Simulation summary

Within r²SCAN, the palladium tin phosphide Pd<sub>2</sub>SnP [Pnma] is found to have a Fermi-level DOS projected onto Pd 4d orbitals (per eV per Pd atom) of 0.17, a Fermi-level DOS projected onto Sn 5s orbitals (per eV per Sn atom) of 0.047, a Fermi-level DOS projected onto Sn 5p orbitals (per eV per Sn atom) of 0.27 and a Fermi-level DOS projected onto P 3p orbitals (per eV per P atom) of 0.32.